Computed values

1. gas-phase reaction ScCl3(C2H4) → ScCl3 + C2H4: a collision-limit estimate on ωB97M(2)//PBE0-D3(BJ) (remark: not checked against measurements) log10 of an upper bound on the high-pressure rate constant in s⁻¹ (200 °C) 7.7, log10 of an upper bound on the high-pressure rate constant in s⁻¹ (300 °C) 9.3, log10 of an upper bound on the high-pressure rate constant in s⁻¹ (400 °C) 10.3
2. Mn at the Σ5 CSL twist boundary on the (001) plane of fcc Rh, 1.38 solute atoms per nm²: DFT-PBEsol (remark: the same calculation in r2SCAN missed its lab check; the functionals disagree on the sign) segregation energy from its most stable site in bulk Rh (negative if bound) (most stable site) 0.04 eV
3. the reaction CCN* → CN* + C* on Si-terminated TaSi2(10-12): optB88-vdW//rev-vdW-DF2 (remark: not checked against measurements; the surface itself rearranges) reaction energy (each species adsorbed separately) 0.61 eV
4. SrTiO3 perovskite, (110) film at 0% biaxial strain, space group R3c, pseudocubic axes a ≤ b: r2SCAN+rVV10 (remark: not checked against measurements; its symmetry isn't settled) lattice constant a 3.897 Å, lattice constant b 3.897 Å, lattice constant c 3.897 Å, volume per formula unit 59.18 Å³, mean bond angle at the anions that join octahedra 173.1 degrees
5. the reaction AlH(CH3)2F* + IrF5* → Ir(CH3)F5* + AlH(CH3)F* on Al/Ir-terminated IrAl(110): r2SCAN+rVV10//rev-vdW-DF2 (remark: this method puts whole depositions too far uphill; a bond is so stretched that an adsorbate may be little more than its pieces) reaction energy (each species adsorbed separately) 0.87 eV
6. one Ag atom on free-standing pristine monolayer 1H-WS2, where it lands, in a periodic sheet of 81 atoms: r2SCAN+rVV10 highest filled level relative to the vacuum (on the atom's side) -4.41 eV, lowest empty level relative to the vacuum (on the atom's side) -3.93 eV
7. scission of surface-bound CH3NH2 into surface-bound CH3 and NH2 on the Al/Rh termination of RhAl(110): RPBE//rev-vdW-DF2 (remark: not checked against measurements) reaction energy (each species adsorbed separately) 0.34 eV
8. clean α-Al2O3(0001), N atom (bonded to H, N and C; donating an H bond to O) of intact adsorbed benzotriazole, coverage 0.73 per nm²: r2SCAN+rVV10 bond length N-H 1.08 Å, bond length N-N 1.35 Å, bond length N-C 1.35 Å, hydrogen-bond length from H to its acceptor (donated to O) 1.58 Å, height above the adsorbate-free surface's top heavy atom 2.2 Å
9. rutile GeO2, Ce on Ge's site: r2SCAN with HSE06 band edges + a polaron self-interaction correction (remark: not checked against measurements) zero phonon line (electron capture at charge +1) 3.48 eV, relaxation energy (electron capture at charge +1) 1.15 eV, mean phonon energy (electron capture at charge +1) 68 meV, lower bound on the Huang Rhys factor (electron capture at charge +1) 17.0, classical barrier to nonradiative capture (electron capture at charge +1) 1.18 eV, emission width at 300 K (electron capture at charge +1) 0.71 eV
10. Ir [Fm-3m], interstitial H, another low site, H next to 4 Ir, 1.67 Å from the nearest ideal Ir site: RPBE on rescaled r2SCAN geometries (remark: not checked against measurements) relative energy (above r2SCAN's most stable site, which has H next to 6 Ir; without zero-point energy) 0.21 eV
11. Si2H6 adsorbate on a clean NiAl(110) substrate, coverage 1.08 per nm², intact: rev-vdW-DF2 (remark: partly dissociated, with a bond stretched by over 18%) shortest bond from adsorbate Si to surface Ni 2.30 Å
12. initially bare Ge(100), with buckled dimers (p(2×2)), after adsorbing 6.3 N per nm², reaction NH3(g) → N(surface) + 3/2 H2(g), 1.28 nm² cell: HSE06//r2SCAN+rVV10 (remark: r2SCAN+rVV10 missed its lab check on metals; a rebuilt layer, which a real surface needn't reach) mean reaction energy (from zero up to this coverage) 1.43 eV
13. dmap adsorbed on Cu(111), dmap: 1-dimethylamino-2-propoxide: optB88-vdW//rev-vdW-DF2 (remark: the same calculation in rev-vdW-DF2 missed its lab check) formation energy (against CH4(g), H2O(g), NH3(g) and H2(g)) 3.44 eV
14. NiSi (amorphous), melt-quenched: LDA on PBEsol geometries (remark: a learned potential made the glass) density of states at the Fermi level 0.34 states/(eV atom), energy above the Pnma crystal 0.175 eV/atom
15. rock-salt MgO, Zn on the Mg site (ZnMg): DFT-r2SCAN unpaired electrons (charge +1) 1, unpaired electrons (charge 0) 0.0
16. Hf2Zn [I4/mmm], r2SCAN structure: r2SCAN + Boltzmann transport with a constant mean free path (remark: not checked against measurements) transverse orbital magnetoresistance Δρ/ρ (averaged over three axes, with field times mean free path at 100 T nm) 0.62 %, transverse orbital magnetoresistance Δρ/ρ (averaged over three axes, with field times mean free path at 1000 T nm) 28 %, longitudinal orbital magnetoresistance Δρ/ρ (averaged over three axes, with field times mean free path at 100 T nm) 0.38 %, longitudinal orbital magnetoresistance Δρ/ρ (averaged over three axes, with field times mean free path at 1000 T nm) 18 %